Calculated properties

strontium silver oxide (Sr2Ag2O5) (space group #84) | r²SCAN (remark: the magnetic order is undecided) | largest atomic moment 0.35 μB | magnetisation 0.04 T | size of the spin polarisation at Fermi level 13 % | lead of parallel spins over the best other order 0.0 meV per magnetic atom
KSc3O5 (space group C2/m), (31-3) surface | r²SCAN+rVV10 | surface energy 0.84 J/m2
Cu3Cd2Ga intermetallic (space group #213) | r²SCAN | volume 14.8 Å³/atom
ZrPtAu2 intermetallic (space group #59), (201) surface plane | r²SCAN | work function 4.63 eV
titanium chromium silicide (Ti2CrSi6) (space group #21) | r²SCAN | theoretical band gap 0.00 eV
Rb3Y4Cu6O4I13 (space group Pmma) | r²SCAN | net magnetic moment 0.00 μB/atom
RbHfAsS (space group Pmmn) | r²SCAN | volume 30.6 Å³/atom
Y4RhSn4 (space group C2/m), (20-1) surface | r²SCAN | surface energy 0.81 J/m2
KMg2(BF4)F4 (space group C2/m), (001) surface | r²SCAN | ionization energy 7.78 eV
Cs6K2Au5Br3 (space group P4/mmm) | r²SCAN+rVV10 | volume 35.5 Å³/atom
aluminum chromium selenide (Al8Cr7Se20) (space group #160) | r²SCAN+rVV10 | density 4.53 g/cm³ | states at Fermi level 0.23 per eV per atom
LaCo2P4 (space group I4/mmm) | GGA-PBEsol | bulk modulus 143 GPa